Computed values

[r2SCAN] NbMoWPt2Si6 (P1), P1 order with 0% unlike pairs (remark: doubtful: the average over energy may be far from the value at the Fermi level itself, and can even change the other way): density of states within about 0.4 eV of the Fermi level = 0.441 states/eV per atom
[PBEsol] Ga3Se3S (R-3m): density of states within about 0.4 eV of the Fermi level = 0.268 states/eV per atom, shear modulus (Hill average) = 19.82 GPa, Young's modulus (Hill average) = 54.09 GPa, elastic constant C11 = 96.77 GPa, elastic constant C12 = 49.43 GPa, elastic constant C13 = 48.65 GPa